Compound; Case; Theory; Remark; Result
a-HfO2 with an OH site density of 6.7 sites/nm²; "reaction O-H* + Y(MeCp)3 → O-Y(MeCp)2* + MeCpH (Y(MeCp)3 = tris(methylcyclopentadienyl)yttrium) at a full inhibitor layer of butanethiol (bound by BuSH + OH* → C4H9S* + H2O; 3.3 per nm²), less one molecule per cell,, 1.19 nm² periodic slab model"; r2SCAN+rVV10; "not checked against measurements; one patch of a glass that a learned potential made"; reaction energy from the separated reactants to the adsorbed products -1.17 eV
clean Cu(111) surface; "reaction [CHO2]* + Ru(tmm)(CO)3 → [CHO2]Ru(tmm)(CO)2* + CO (Ru(tmm)(CO)3 = tricarbonyl(trimethylenemethane)ruthenium) at a full inhibitor layer of HCOOH (bound by HCOOH → CHO2* + ½ H2; 6.7 per nm²), 1.48 nm² periodic slab model"; rev-vdW-DF2//r2SCAN+rVV10; not checked against measurements; "reaction energy from the separated reactants to the adsorbed products 0.73 eV; reaction energy between isolated reactants and isolated products 0.91 eV"
O-precovered Mo(110) (θ = 0.5 ML, threefold hollows, 2×1 structure); "reaction Hf(NMe2)4 → HfC6H18N3* + C2H6N* (Hf(NMe2)4 = tetrakis(dimethylamido)hafnium) at a full inhibitor layer of aniline (bound by aniline → C6H6N* + ½ H2; 3.9 per nm²), less one molecule per cell,, 1.82 nm² periodic slab model"; rev-vdW-DF2//r2SCAN+rVV10; "not checked against measurements; the inhibitors move aside, over an unknown barrier"; reaction energy from the separated reactants to the adsorbed products 0.29 eV
clean Ru(0001) surface; "reaction Hf(MeCp)2Me(OMe) → C14H19HfO* + H* (by C-H scission; Hf(MeCp)2Me(OMe) = methoxo(methyl)bis(methylcyclopentadienyl)hafnium), 1.01 nm² periodic slab model"; rev-vdW-DF2//r2SCAN+rVV10; "not checked against measurements; other bonds change too"; reaction energy from the separated reactants to the adsorbed products -2.58 eV
clean (100) surface of TiN; "reaction TiBr4 → TiBr3* + Br* at a full inhibitor layer of butanethiol (bound by BuSH → C4H9S* + ½ H2; 5.6 per nm²), less one molecule per cell,, 1.78 nm² periodic slab model"; optB88-vdW//r2SCAN+rVV10; "not checked against measurements; other bonds change too; the inhibitors move aside, over an unknown barrier; the reference layer relaxed to a lower form"; reaction energy from the separated reactants to the adsorbed products -0.45 eV
bare cubic TaN(100), distorted; "reaction Hf(NEtMe)4 → C12H31HfN4* + H* (by C-H scission, on the surface's metal atoms; Hf(NEtMe)4 = tetrakis(ethylmethylamido)hafnium), 1.54 nm² cell"; optB88-vdW//r2SCAN+rVV10; "not checked against measurements; a structure isn't fully relaxed; its electronic state is in doubt; the ideal slab's distortion is peculiar to this cell"; reaction energy with the products still adsorbed and the surface annealed, referenced to the separated reactants -4.12 eV
clean W(110) surface; "reaction MoCl5 → MoCl5* (between the inhibitors) at a full inhibitor layer of butanethiol (bound by BuSH → C4H9S* + ½ H2; 6.1 per nm²), less one molecule per cell,, 1.48 nm² periodic slab model"; r2SCAN+rVV10; "not checked against measurements; the inhibitors move aside, over an unknown barrier; the reference layer relaxed to a lower form"; reaction energy from the separated reactants to the adsorbed products -4.31 eV
a-SiO2 with an OH site density of 4.1 sites/nm²; "reaction [C6H5O3P]H* + Ru(EtCp)2 → [C6H5O3P]Ru(EtCp)* + EtCpH (Ru(EtCp)2 = bis(ethylcyclopentadienyl)ruthenium) at a full inhibitor layer of phenylphosphonic acid (bound by PhPO3H2 + OH* → PC6H6O3* + H2O; 3.4 per nm²), less one molecule per cell,, 1.45 nm² periodic slab model"; optB88-vdW//r2SCAN+rVV10; "not checked against measurements; one patch of a glass that a learned potential made; the slab has a lower form"; reaction energy from the separated reactants to the adsorbed products -0.05 eV
clean (100) surface of Si0.5Ge0.5 with p(2×2) ordering of buckled dimers; reaction Si3H8 → Si2H5* + SiH3*, 1.22 nm² periodic slab model; rev-vdW-DF2//r2SCAN+rVV10; "not checked against measurements; one random arrangement of the alloy"; reaction energy from the separated reactants to the adsorbed products -2.14 eV
a-Al2O3 with an OH site density of 7.2 sites/nm²; "reaction [C6H5O3P]H* + MoCl5 → [C6H5O3P]MoCl4* + HCl at a full inhibitor layer of phenylphosphonic acid (bound by PhPO3H2 + OH* → PC6H6O3* + H2O; 3.6 per nm²), 1.11 nm² periodic slab model"; HSE06-D3(BJ)//r2SCAN+rVV10; "not checked against measurements; a chelated product may be lower; one patch of a glass that a learned potential made; the slab has a lower form"; reaction energy between isolated reactants and isolated products 0.39 eV
wurtzite CoO(0001) with 5.7 bridging OH per nm² (a model of cobalt's native oxide); reaction O-H* + MoO2Br2 → O-MoO2Br* + HBr, 1.40 nm² cell; HSE06-D3(BJ)//r2SCAN+rVV10; "not checked against measurements; other bonds change too"; reaction energy between isolated reactants and isolated products -0.95 eV